ordered Sc0.125Al0.875N in Cm, #8, erbium incorporated on the scandium sublattice, atomically ordered alloy | DD-RSH-CAM | nearest-neighbour Er–N distance, charge state +1: 2.12 Å | erbium displacement from the lattice site in the +1 charge state: 0.12 Å | nearest-neighbour Er–N distance, charge state 0: 2.13 Å | erbium displacement from the lattice site in the 0 charge state: 0.01 Å